Formula; Symmetry; System; Functional; Remark; Result
the gas-phase reaction Mo(NEt2)5 → MoH(NEt2)4 + EtN=CHMe; -; -; PBE0-D3(BJ); not checked against measurements; "one-step enthalpy of the transition state relative to the reactants at 298 K 168.2 kJ/mol; entropy of activation at 298 K and 1 bar (one step) 6 J/(mol K)"
reactant complex of the gas-phase oxidative addition Ru(chd)(CO)2 + Si2H6 → Ru(SiH3)2(chd)(CO)2; -; "singlet; chd: 1,3-cyclohexadiene"; ωB97M-V//ωB97X-D3(BJ); not checked against measurements; H(298 K) − ΣH(free reactants, 298 K) -119.1 kJ/mol
beta-Ga2O3; C2/m; diffusion of interstitial iron, path: the lowest for long-range travel along one line, charge +3; DFT-PBEsol; "a rival form or path lies close; the supercell may bias an open shell's anisotropy; not checked against measurements"; "strain derivative of the migration barrier for biaxial strain in the (001) plane (tensile positive) -32 meV/%; change in migration barrier per unit tensile strain, uniaxial stress along [100] -8 meV/%"
YMgIn; P-62m; r2SCAN structure; HSE06 + Boltzmann transport with a constant relaxation time; "the same calculation in r2SCAN missed its lab check on Hall coefficients for a constant mean free path; the mean Hall coefficient's sign depends on the scattering that is assumed; so anisotropic that a polycrystal's value can lie far from the mean"; "weak-field ordinary Hall coefficient at 295 K with the magnetic field along the a axis -12.6 ×10⁻¹⁰ m³/C; ordinary Hall coefficient R0 in the low-field limit (T = 295 K, H ∥ c, negative for electrons) 122 ×10⁻¹⁰ m³/C; directional mean of the ordinary Hall coefficient for ωcτ ≪ 1 at 295 K (RH < 0 for electrons) 32.4 ×10⁻¹⁰ m³/C"
4H-SiC(11-20) with an overlayer of SiO2; -; "O vacancy (charge +1; spin moment 1 μB; 0.6 Å into the amorphous SiO2 from the interface; nearest its centre are C at 1.7 Å, Si at 2.2 Å and O at 2.3 Å) in a stack"; PBEsol on HSE06 geometries; "atoms' shifts narrowly missed their lab check; one small model of the interface"; "initial-state Si 2p binding energy shift due to the defect, for a single atom 3.5 Å from the defect centre 0.38 eV; initial-state C 1s binding energy shift due to the defect, for a single atom 3.6 Å from the defect centre 0.39 eV; initial-state Si 2p binding energy shift due to the defect, for a single atom 3.6 Å from the defect centre 0.45 eV; initial-state O 1s binding energy shift due to the defect, for a single atom 3.7 Å from the defect centre 0.39 eV"
polar Pca2₁ HfO2 with cation-site fractions of 12.5% Sc and 12.5% Ta; -; no applied stress, one quasirandom Hf24Sc4Ta4O64 supercell, single-domain homogeneous reversal by way of the T phase (P4_2/nmc); DFT-PBEsol; "the same calculation in r2SCAN+rVV10 missed its lab check; the tetragonal structure is distorted; real films switch at far lower fields"; "intrinsic Ec from the steepest slope of the path (forward) 17.3 MV/cm; intrinsic coercive field from the maximum slope of the switching path, backward 18.0 MV/cm"
gas-phase reaction InBr → In + Br; -; -; PBE0-D3(BJ); -; "In-Br bond length to the leaving ligand in the reactant 2.560 angstrom; total Wiberg-Mayer bond order to the dissociating ligand 1.03; relaxed bond force constant k_relaxed for the bond that dissociates 131 N/m; Q_Bader(L), L = leaving ligand, reactant geometry -0.64 e; non-ZPE-corrected dissociation energy to fragments in their unrelaxed geometries 405 kJ/mol"
clean (100) surface of MgO; -; "surface Mg atom (bonded to 5 O, and to Cl of the adsorbate; 0.3 Å above the adsorbate-free surface's top heavy atom) beside reacted SiMe3Cl (split into C3H9Si (on O) and Cl (on Mg)), adsorbed at an areal density of 0.71/nm²"; r2SCAN ΔSCF on r2SCAN+rVV10 geometries; "its lab check passed, but had no case like this; its calibration, in a metal, may not carry over; other products may be lower"; EB(Mg 2p3/2) (adsorbate-free surface E_vac = 0, calibrated to one experimental line) 53.41 eV